Simulation summary

| compound | space group | system | theory | remark | result |
|---|---|---|---|---|---|
| α-Bi2Rh | - | - | G0W0 from r2SCAN | - | τ_e at 2 eV (G₀W₀) 10.8 fs; mean free path for inelastic scattering of 2 eV electrons at the G0W0 level 5.8 nm; mean free path for inelastic scattering of 5 eV electrons at the G0W0 level 1.2 nm; quasihole lifetime at 2 eV from one-shot GW 10.5 fs; inelastic mean free path (IMFP) of 2 eV holes from G₀W₀ 1.9 nm |
| YLi3S3 | R-3, #148 | gap: G0W0, wavelength: 193, thickness: 500 | DFT (r2SCAN) | - | theoretical Kane energy E_P of the lowest direct interband transition 0.03 eV |
| RhZr4Si | I422, #97 | pair: Rh Si | PET-MAD, in a cluster expansion on structures that the potential relaxed and DFT didn't | not scaled to DFT | ordering energy ΔE_ord (CE of a machine-learned interatomic potential, with scaling to DFT) -12 meV/atom |
| Sn3Ti2 | P4/m, #83 | - | DFT (r2SCAN) | - | theoretical electronic band gap 0.00 eV |
| Cu2Ga2SeS3 | C2 | - | DFT (r2SCAN) | - | volume per atom 19.3 Å³/atom |
| face-centered cubic Pt | - | element: Pt | PBEsol, harmonic | - | min ω_ph(q) over cell-doubling q (PBEsol, < 0 if imaginary) 95 cm^-1; PBEsol minimum phonon frequency ω_min (negative if imaginary, otherwise set to 0) 0 cm^-1; maximum phonon frequency (PBEsol) 198 cm^-1; mean vibrational frequency calculated with the PBEsol functional 122 cm^-1; ratio of upper to lower edge frequency of the lowest phonon band gap (PBEsol, 1 if no gap) 1; harmonic ZPVE at the GGA-PBEsol level 22.8 meV/atom |
| Sc4S3 | Cmmm | (010) surface | DFT (r2SCAN) | - | surface energy per unit area 0.78 J m-2 |
| ZrLa4N5 | I4, #79 | - | Meep, on r2SCAN | - | WGP extinction ratio at 248 nm 35.7 dB; TM transmittance of the wire-grid polarizer at 248 nm 43 % |
| Sr2CuSe3O9 | P-1, #2 | - | r2SCAN+U | - | volume per atom 15.0 Å³/atom |
| pilsenite (Bi4Te3) | R-3m, #166 | - | r2SCAN+rVV10, Reuss's bound at 300 K | - | K_R (300 K, r2SCAN+rVV10) 29.7 GPa |
| chalcopyrite ZnGeAs2 | - | - | a photodiode's simulation (drift-diffusion, with HSE06's gap and carriers and r2SCAN+rVV10's spectrum) | - | photodiode cut-off frequency 110.41 GHz; saturation photocurrent density 44937.3 A/cm² |
| CuBaCl3 | Cmcm, #63 | temperature: 900, bands: hse06, carriers: electrons, doping: 19 | r2SCAN's bands fitted to HSE06's (with spin-orbit coupling) | - | HSE06+SOC band gap of the bands used 3.95 eV |
| MAX-phase GaTi2N | - | - | isotropic Eliashberg theory in r2SCAN | - | superconducting critical temperature T_c from the isotropic Eliashberg equations 0.0 K |
| La2Pd4GaGe3 | P-4m2 | - | DFT (r2SCAN) | - | electrical resistivity of a square nanowire 8 nm wide at 300 K (r2SCAN, with any SOC correction) 53.4 μΩ cm; τ_Drude (300 K, r2SCAN, SOC-corrected where applicable) 5.1 fs; Ziman resistivity ρ_e-ph at T = 77 K (r²SCAN plus SOC correction, if any) 10.81 μΩ cm; plasma energy ħω_p (r2SCAN) 4.27 eV; temperature coefficient of the phonon-limited resistivity at 300 K (r2SCAN, with any spin-orbit correction) 0.345 % per K; resistivity anisotropy ρ_max/ρ_min (r2SCAN, with any spin-orbit correction) 2.13 |
| BiHg2La | P4/mmm, #123 | - | DFT-PBEsol | - | bulk elastic modulus 58 GPa |
| Rh5Fe3 | Cmmm, #65 | - | DFT (r2SCAN) | - | shear modulus 82 GPa; Young's modulus of elasticity 219 GPa |
| Zr2CuSi4 | Cmcm | (061) surface | DFT (r2SCAN) | - | electron work function 4.56 eV |
| chalcopyrite AlAgTe2 | - | - | HSE06, of the electrons alone, at long wavelengths | - | birefringence Δn 0.023; n 2.669 |
| ZnPt2Ti3 | Pmma, #51 | (001) surface plane | DFT (r2SCAN) | - | electron work function 4.25 eV |
| NiCu2SiO5 | C2/m, #12 | double counting: following, kelvin: 600 | r2SCAN+DMFT at 600 K, paramagnetic | - | theoretical paramagnetic-phase band gap from dynamical mean-field theory 3.5 eV; largest long-lived local moment of the paramagnet along a single axis from dynamical mean-field theory 1.89 Bohr magnetons; largest DMFT instantaneous on-site magnetic moment (z component) 1.92 Bohr magnetons |
| SnZrSi | C2/c, #15 | - | DFT (r2SCAN) | - | ρ 6.65 g/cm³; E_compound − E_competing phases 296 meV/atom; atomisation energy per atom 4.90 eV atom⁻¹; total DOS at the Fermi energy 0.33 per eV per atom |
| WBe4O7 | F-43m, #216 | temperature: 300 | hybrid DFT (HSE06) | - | κ_ph at 300 K along the most thermally conductive direction, from the BTE at the HSE06 level 39.95 W m-1 K-1; isotropic average of κ_l at 300 K in the absence of isotopic disorder (HSE06 Boltzmann transport calculation) 40.81 W m-1 K-1; fractional four-phonon scattering rate Γ_4/Γ_tot of heat-carrying phonons at 300 K from the HSE06 Boltzmann transport equation (BTE) 2.9 %; phonon mean free path at which the normalized cumulative κ_L reaches 0.5 (BTE with HSE06, T = 300 K) 139.8 nm; a-axis lattice thermal conductivity at 300 K (BTE, HSE06) 39.95 W m-1 K-1; HSE06 phonon thermal conductivity in the b direction at 300 K from Boltzmann transport theory 39.95 W m-1 K-1 |
| NaBC | P6_3/mmc, #194 | - | DFT (r2SCAN) | - | ΔE_f -0.10 eV atom⁻¹ |
| GaPr2 | Pnma, #62 | - | r2SCAN+rVV10 | - | ΔE_f -0.46 eV atom⁻¹ |
| Pd2HgTe3 | P-3m1, #164 | - | r2SCAN+rVV10 | - | ΔE_f -0.34 eV atom⁻¹ |
| AlPtCa | Pnma, #62 | (102) surface plane | DFT (r2SCAN) | - | surface energy per unit area 1.06 J m-2 |
| C40 Sn2Hf | - | - | DFT (r2SCAN) | - | shear modulus 63 GPa; Young's modulus of elasticity 157 GPa |
| Ga4HgAs4Se | Cm, #8 | - | G0W0 from r2SCAN (with r2SCAN's spin-orbit coupling added) | - | theoretical E_g^dir (G0W0+SOC) 0.86 eV; theoretical direct QP gap minus fundamental QP gap (G_0W_0, SOC included) 0.00 eV |
| ordered Mg0.75Hg0.25Te | I-42m, #121 | - | hybrid DFT (HSE06) | - | theoretical direct band gap 2.30 eV |
| Y5BS4 | I4/m, #87 | (310) surface plane | DFT (r2SCAN) | - | surface energy per unit area 0.84 J m-2 |
| BiNi2BP2O10 | P21/m | (110) surface | r2SCAN+U | - | surface energy per unit area 0.63 J m-2 |
| Bi2YO4Br | P4/mmm, #123 | (001) surface plane | r2SCAN+rVV10 | - | surface energy per unit area 0.53 J m-2 |